Computed values

When the SiFN(CH$_{3}$)$_{2}$(a) → SiN(CH$_{3}$)$_{2}$(a) + F(a) step on the C49-TiSi$_{2}$(021) slab terminated by Si (bulk cell with a < c < b) is calculated with rev-vdW-DF2, the Si-F distance in the transition state (breaking bond) is 1.99 Å, the magnitude of the transition state's imaginary frequency (rigid slab) is 146 cm-1, the net Bader charge on the adsorbate in the transition state is -0.47 e and the zero-point correction to the forward barrier is -0.06 eV.